r2SCAN meta-GGA predicts that the (10-10) Ga1 N3 Zr4 surface in P6₃/mmc has an E_vac − E_F of 3.02 eV.
r2SCAN meta-GGA gives the (112) Cu6 Ge1 Ni1 surface in P4/mmm a r2SCAN-calculated energy of nondissociative adsorption of H₂ of -0.61 eV.
DFT (PBEsol) gives Nb4 S4 V1 in C2/m a cell volume per atom of 16.2 Å³/atom.
r2SCAN meta-GGA predicts that ZnAs₂O₄ (zinc metaarsenite) in P2₁/c has a G of 18 GPa and a Young's modulus (Y) of 46 GPa.
r2SCAN meta-GGA predicts that Mg1 O5 Si2 in Pnna has a D_calc of 2.32 g/cm3, an energy above the lowest-energy combination of other phases of 46 meV atom⁻¹ and a cohesive energy per atom of 6.16 eV per atom.
r2SCAN meta-GGA predicts that AgVMoO5(TeO3) in P21/c has a D_calc of 4.56 g/cm3 and a cohesive energy per atom of 4.87 eV per atom.
r²SCAN+rVV10 gives F1 H1 Mg7 O7 in P-3m1 a magnetization M of 0.00 μB per atom.
HSE06 hybrid DFT predicts that In3AlN4 in I-42m has a calculated minimum vertical gap between the valence and conduction bands of 1.51 eV and a calculated band gap with SOC of 1.50 eV.
the study of adsorption in HSE06+D4 (starting from r²SCAN's structures) predicts that the (010) epsilon1-copper germanide surface in Pmmn has an E_ads(S) from HSE06+D4 of -0.77 eV.
r2SCAN meta-GGA gives the (001) surface of Ti2NbAu2B4 in C2/m (remark: on (001), next to Au) a r2SCAN E_act for surface dissociation of H₂O (gas-phase initial state) of 1.30 eV, an energy barrier for H₂O dissociation from the molecularly adsorbed state (r²SCAN) of 1.58 eV, a H₂O dissociation TS energy (r2SCAN) of 1.30 eV and an E_ads(dissociated H₂O, adjacent fragments, r2SCAN) of 0.57 eV.
r2SCAN meta-GGA predicts that Pr2MgNiO6 in P21/c (remark: 4f moments left out) has a magnetization M of 0.00 μB per atom.
r2SCAN meta-GGA gives the (10-11) Au8 Ge8 La1 Sc7 surface in P3m1 a surface energy γ of 1.14 J/m2.
r2SCAN meta-GGA predicts that the (001) facet of LiAlF₄ (lithium tetrafluoroaluminate) in P2₁/c has a surface energy γ of 0.66 J/m2.
r2SCAN meta-GGA gives Cs1 Se30 Zr28 in Pmm2 a cell volume per atom of 21.3 Å³/atom.
r²SCAN+rVV10 predicts that the (101) Al1 Ga1 Sb2 surface in I-42d has a surface energy γ of 0.85 J/m2.
HSE06 hybrid DFT predicts that Sr3PtHf2O9 in Cmcm has a calculated energy band gap of 2.65 eV.
DFT (PBEsol) gives Ge1 Si1 Te2 Zr2 in P-4m2 a magnetization M of 0.00 μB per atom.
r2SCAN meta-GGA gives the (211) surface of Mn3N4 in Pnma a surface energy γ of 1.73 J/m2.
r²SCAN+rVV10 predicts that K3Na3Bi7Te14 in R-3 has a D_calc of 6.02 g/cm3, an energy above the lowest-energy combination of other phases of 31 meV atom⁻¹, a cohesive energy per atom of 2.79 eV per atom and an electronic density of states at the Fermi level N(E_F) of 0.50 per eV per atom.
HSE06 hybrid DFT predicts that Br3 Li1 Pb3 Se4 Si1 in P-3 has a calculated energy band gap of 2.87 eV.
r2SCAN meta-GGA gives Al2 Cu1 La2 Nd1 O9 in Imma a cell volume per atom of 11.0 Å³/atom.
r2SCAN meta-GGA predicts that Ag24 I1 Pd11 in Cm has a D_calc of 10.67 g/cm3, an energy above the lowest-energy combination of other phases of 58 meV atom⁻¹, a cohesive energy per atom of 3.23 eV per atom and an electronic density of states at the Fermi level N(E_F) of 0.28 per eV per atom.
r²SCAN+rVV10 predicts that I3 O1 Pa1 in C2/m has a calculated minimum vertical gap between the valence and conduction bands of 1.15 eV.
r2SCAN meta-GGA predicts that C2 Sc1 W1 in Fd-3m has a cell volume per atom of 11.1 Å³/atom.
HSE06 hybrid DFT predicts that Ge1 Li1 S1 Se1 in P-1 has a ΔH_f of -0.76 eV per atom.
r2SCAN meta-GGA predicts that Mg2Zr5O12 in P1 has a cell volume per atom of 11.6 Å³/atom.
r2SCAN meta-GGA predicts that the (0001) Au1 C2 Nb2 S1 Ta1 surface in P-6m2 (remark: on the Au side of (0001), next to Au) has an energy barrier for H₂O dissociation from the molecularly adsorbed state (r²SCAN) of 1.65 eV, a r2SCAN E_act for surface dissociation of H₂O (gas-phase initial state) of 1.38 eV, an E_ads(dissociated H₂O, adjacent fragments, r2SCAN) of 0.90 eV and a H₂O dissociation TS energy (r2SCAN) of 1.38 eV.
r2SCAN meta-GGA gives CaTi2Ta4N10 in Cm a calculated minimum vertical gap between the valence and conduction bands of 1.75 eV.
r2SCAN meta-GGA gives NbNiAg in P4/nmm a D_calc of 9.42 g/cm3, an energy above the lowest-energy combination of other phases of 199 meV atom⁻¹, a cohesive energy per atom of 4.58 eV per atom and an electronic density of states at the Fermi level N(E_F) of 0.52 per eV per atom.
r²SCAN+U gives Mo3 O22 V4 W1 in Cc a ΔH_f of -2.10 eV per atom.
r2SCAN meta-GGA predicts that Mo12 N21 Sc4 in P-62m has a D_calc of 7.06 g/cm3, an energy above the lowest-energy combination of other phases of 45 meV atom⁻¹, a cohesive energy per atom of 5.92 eV per atom and an electronic density of states at the Fermi level N(E_F) of 0.11 per eV per atom.
r2SCAN meta-GGA predicts that Ba2PdAu2 in Cmcm has a bulk modulus B of 43 GPa.